DFT results

According to vdW-DF3-opt2, HfZrPt₂Pd₄ in P4/mmm (+1.6% biaxial strain in (110), no Poisson relaxation) has a theoretical band gap of 0.00 eV.
According to DFT-HSE06, RbKPb₂As₂ in P3m1 has a theoretical band gap of 0.62 eV.
According to r2SCAN+D3(BJ), KF₅ in I4₁/amd has a theoretical band gap of 1.38 eV.
According to DFT-HSE06, LaSmRh4Si4 in Cmmm (+0.5% biaxial strain in the (010) plane) has a theoretical band gap of 0.00 eV.
At the DFT-PBEsol level, In₅AsSb₄ in I4̄ shows a theoretical band gap of 0.00 eV.
According to HSE12, Hg₃PI₃ in Pm has a theoretical band gap of 1.82 eV.
According to LDA+SOC, MnGaGe in P4/nmm (ε_biax = +3.6% in the (001) plane) has a theoretical band gap of 0.00 eV.
At the DFT-r2SCAN level, Ti₅Si in P6̄2m (P = 5 GPa) shows a theoretical band gap of 0.00 eV.
At the PBEsol+DMFT level, CrTa₂CN₂ in I4/mmm shows a theoretical band gap of 0.00 eV.
According to DFT-HSE06, Ga5N2P2As in C2221 has a theoretical band gap of 1.42 eV.
At the DFT-r2SCAN level, ZrMoN₂ in R3̄m shows a theoretical band gap of 0.00 eV.
At the DFT-r2SCAN level, WPt₄Ir₃ in I4/mmm shows a theoretical band gap of 0.00 eV.
At the DFT-PBEsol level, Sc₆As₄SeS in C2 shows a theoretical band gap of 0.00 eV.
According to DFT-PBEsol, NbP₂ in C2/m has a theoretical band gap of 0.00 eV.
According to DFT-HSE06, K2PbCl4 in C2/m (-0.8% biaxial strain in the (001) plane) has a theoretical band gap of 4.46 eV.
According to DFT-HSE06, Y₃Ru₂In in P4/mmm ([100] axis strained uniaxially by -1%) has a theoretical band gap of 0.00 eV.
According to DFT-HSE06, PbZrSe₃ in Pnma has a theoretical band gap of 1.60 eV.
At the HSE06+D3(BJ) level, C₆H₄BrNO₂ in P1 (P = 2 GPa) shows a theoretical band gap of 3.94 eV.
At the DFT-HSE06 level, CuRu₄Ni₃ in P2/m shows a theoretical band gap of 0.00 eV.
According to DFT-HSE06, Cd₂Hg₂ZnSe₅ in I4̄m2 ([001] axis strained uniaxially by +1%) has a theoretical band gap of 0.76 eV.
At the DFT-HSE06 level, SnMoO₄ in I4₁md (remark: doubtful) shows a theoretical band gap of 0.54 eV.
At the DFT-HSE06 level, Ba₂MnSe₄ in I4/mmm (remark: not the ground state) shows a theoretical band gap of 0.00 eV.
According to evGW0@r2SCAN, MgCd₃SeTe₃ in R3m has a theoretical band gap of 2.00 eV.
According to DFT-HSE06, Sn₄Se₃SC₄N₄F₄ in Pm (+1.5% biaxial strain in (001), no Poisson relaxation) has a theoretical band gap of 3.34 eV.
According to rSCAN, InGa₇Se₇S in P3m1 (P = 4.5 GPa) has a theoretical band gap of 1.11 eV.
At the HISS level, Ca₂Ge₄Se₃S₃ in P2/m shows a theoretical band gap of 1.41 eV.
According to DFT-HSE06, BaCF in C2/m has a theoretical band gap of 4.65 eV.
At the DFT-PBEsol level, Ir₈Ge in I4/mmm (same cell size and shape as Ni₈Ge) shows a theoretical band gap of 0.00 eV.
According to DFT-r2SCAN, C₅H₅Cl₃Ti in P2₁/m (P = 0.5 GPa) has a theoretical band gap of 2.78 eV.
At the DFT-HSE06 level, SnTe in I4/mmm (same cell size and shape as PbTe) shows a theoretical band gap of 0.46 eV. Experimentally, unstrained SnTe (rock salt) has a band gap of 0.18 eV (300 K, direct).
At the r2SCAN+D3(BJ) level, Ga₂TeS in P3̄m1 (ordering with P3̄m1 symmetry, 17% of pairs unlike) shows a theoretical band gap of 0.28 eV.
According to DFT-PBEsol, Cu₄Ag₂PdIn₃Sn₂ in Pm has a theoretical band gap of 0.00 eV.